First-principles data

Calculations on La₂MnPd₃Sn₄ (P4̄m2) with DFT-r2SCAN yield a N_5d(EF) of La in states/(eV·La atom) of 0.53, a N_4f(EF) of La in states/(eV·La atom) of 0.087, a N_3d(EF) of Mn in states/(eV·Mn atom) of 0.39, a N_4d(EF) of Pd in states/(eV·Pd atom) of 0.20, a N_5s(EF) of Sn in states/(eV·Sn atom) of 0.044 and a N_5p(EF) of Sn in states/(eV·Sn atom) of 0.34.

Calculations on Au₃Ga₂Sn (Pmma) with DFT-r2SCAN yield a N_5d(EF) of Au in states/(eV·Au atom) of 0.087, a N_4s(EF) of Ga in states/(eV·Ga atom) of 0.10, a N_4p(EF) of Ga in states/(eV·Ga atom) of 0.33, a N_5s(EF) of Sn in states/(eV·Sn atom) of 0.089 and a N_5p(EF) of Sn in states/(eV·Sn atom) of 0.41.

Calculations on Rb3CoAg2H9 (R-3m) with DFT-r2SCAN yield a N_3d(EF) of Co in states/(eV·Co atom) of 0.75, a N_4d(EF) of Ag in states/(eV·Ag atom) of 0.31 and a N_1s(EF) of H in states/(eV·H atom) of 0.14.

Calculations on ZrPt₄In (Cmcm) with DFT-r2SCAN yield a N_4d(EF) of Zr in states/(eV·Zr atom) of 0.34, a N_5d(EF) of Pt in states/(eV·Pt atom) of 0.15, a N_5s(EF) of In in states/(eV·In atom) of 0.027 and a N_5p(EF) of In in states/(eV·In atom) of 0.32.

Calculations on LaPd₂SnBi (P4/nmm) with DFT-r2SCAN yield a N_6p(EF) of Bi in states/(eV·Bi atom) of 0.38.

With DFT-r2SCAN, we obtain for Ba₃MgAu₃ (C2/m) a N_5d(EF) of Ba in states/(eV·Ba atom) of 0.92 and a N_5d(EF) of Au in states/(eV·Au atom) of 0.040.

Calculations on Sr₂Cu₃InGe₄ (P4̄m2) with DFT-r2SCAN yield a N_4d(EF) of Sr in states/(eV·Sr atom) of 0.23, a N_3d(EF) of Cu in states/(eV·Cu atom) of 0.14, a N_5s(EF) of In in states/(eV·In atom) of 0.010, a N_5p(EF) of In in states/(eV·In atom) of 0.11, a N_4s(EF) of Ge in states/(eV·Ge atom) of 0.029 and a N_4p(EF) of Ge in states/(eV·Ge atom) of 0.43.

With DFT-r2SCAN, we obtain for ZrNiPdAl (P-3m1) a N_4d(EF) of Zr in states/(eV·Zr atom) of 0.92, a N_3d(EF) of Ni in states/(eV·Ni atom) of 0.29, a N_4d(EF) of Pd in states/(eV·Pd atom) of 0.18 and a N_3p(EF) of Al in states/(eV·Al atom) of 0.74.